DFT results

Formula & Symmetry & Case & Theory & Result \\
\hline
tetragonal SrAgSeCl & P4/nmm & - & r²SCAN & static permittivity 19.2 \\
tetragonal WCu2 & I4/mmm & same cell size and shape as TaCu2 & TPSS & density of states within about 0.2 eV of the Fermi level 0.576 states/eV per atom; mean Fermi velocity 5.229 10⁵ m/s \\
tetragonal ordered Rb0.5K1.5S & P-4m2 & same cell size and shape as CsK3S2 & LDA & calculated smallest direct gap 1.873 eV \\
rhombohedral CsKYInCl6 & R3 & - & PET-MAD-S 1.6 (machine-learned potential) & bulk modulus 16 GPa \\
In2Ga3AlSb6 & P3m1 & - & GGA-PBEsol & lowest optical phonon at the zone centre (negative if imaginary) 24.62 cm⁻¹; mean lattice thermal conductivity at 300 K 9.637 W/(m K); lattice thermal conductivity across the c axis at 300 K 10.99 W/(m K); mean lattice thermal conductivity at 300 K with a single isotope of each element 9.739 W/(m K) \\
hexagonal RuPt & P-6m2 & - & GGA-PBEsol & resistivity at 300 K 18.7 μΩ cm \\
monoclinic CrAu4 & C2/m & (001) biaxial strain, ε = +1.5% & LDA & net moment 0.00 μB per atom \\
hexagonal AlScGa & P6_3/mmc & - & r²SCAN & density 4.391 g/cm³; mean distance to the nearest neighbour 2.743 Å; lattice constant a 4.671 Å; lattice constant c 5.670 Å; mean distance from the Al site to its 14 nearest neighbours 3.017 Å \\
tetragonal ScPd2Zn & P4/mmm & - & r²SCAN & density of states within about 0.2 eV of the Fermi level 0.595 states/eV per atom; mean Fermi velocity 4.099 10⁵ m/s; Drude plasma energy (mean over directions) 4.858 eV; Drude plasma energy (in the basal plane) 3.814 eV; Drude plasma energy (along c) 6.458 eV; resistivity times mean free path, ρλ (mean over directions) 12.22 10⁻¹⁶ Ω m² \\
rhombohedral RbK2ScCl6 & R-3 & uniaxial strain ε = +1.5% along [11-20] & LDA & energy relative to the unstrained cell 0.349 meV/atom; uniaxial stress, positive in tension 0.263 GPa \\
orthorhombic SnGe2C2 & Imm2 & - & r²SCAN & lowest optical phonon at the zone centre (negative if imaginary) -706.3 cm⁻¹ \\
trigonal PbZnSSe & P3m1 & - & TM & hole mass (harmonic mean over directions) 0.910 m_e \\
orthorhombic AlInSbBi & Pmm2 & (010) biaxial strain, ε = -1.6% & PET-OMAD-S+D3(BJ) (machine-learned potential) & lowest optical phonon at the zone centre (negative if imaginary) 30.58 cm⁻¹ \\
monoclinic K4SnPbSe2Te2 & Pm & - & TM & energy of formation -0.85 eV per atom \\
tetragonal ordered Mg0.5Zn0.25Cd0.25Se & I-4 & - & GGA-PBEsol & energy of formation -0.91 eV per atom \\
orthorhombic ordered Mg0.6Zn0.4O & Immm & external pressure of 6 GPa & r²SCAN & mean lattice thermal conductivity at 300 K 18.08 W/(m K); mean lattice thermal conductivity at 300 K with a single isotope of each element 18.54 W/(m K) \\